a-InGaZnO (In:Ga:Zn = 1:3:6), Ga atom (bonded to 4 O at 1.83 to 1.89 Å) (the 2nd highest in coupling of 3 such), defect-free, quenched sample 5 | r2SCAN (remark: such values missed their lab check; a learned potential made the glass) | ⁷¹Ga C_Q: 11.7 MHz | electric field gradient asymmetry parameter: 0.56
C on N's site with added H near the interface of Al2O3 on GaN(0001), 6.1 Å into the GaN from interface 2, the N face, (000-1), of GaN against Al2O3 | HISS (remark: one site in one model; one charge is only metastable; the passivant doesn't stay bonded at the defect; the same calculation in HSE06 missed its lab check) | +1/0 CTL relative to the GaN VBM: -0.01 eV